At the HSEsol level, Ir3Co4 (space group R3m, #160) (uniaxially strained by +2% along [1-100]) shows a calculated Eg of 0.00 eV. According to GGA-PBEsol, ScMn2P2 (space group I4/mmm, #139) has a volume of 12.9 Å³ per atom. According to PET-OMAD-S (machine-learned potential), Sc5Sb3S (space group P63/mcm) has a GH of 51.24 GPa, a VRH Young's modulus of 126.7 GPa, a C11 of 169.2 GPa, a C12 of 52.54 GPa, a C13 of 40.86 GPa and a C33 of 124.8 GPa. At the r2SCAN+rVV10 level, Ti5NbIr6 (space group Immm) shows a calculated Eg of 0.00 eV.